Calculated properties

compound, symmetry, system, method, result
ordered In0.5Al0.5As0.5Sb0.5, No. 31, "(1 1 0) surface, 7.5 Å film", SCAN+rVV10, valence band maximum below the vacuum level 5.17 eV
V3B2, No. 63, -, DFT (PBEsol), transverse elastic wave velocity in the polycrystal 4.158 km/s; Debye temperature (elastic) 637.1 K
ordered Mg0.5Zn0.5S, No. 62, "(0 1 0) surface, 5.5 Å film", HISS, calculated minimum vertical band gap 3.490 eV
A15 V3Pd, -, "Ga_{Pd} center, 12.5% Ga", r²SCAN+SOC, density of states N(E) averaged over approximately E_F ± 0.4 eV 1.135 states/eV per atom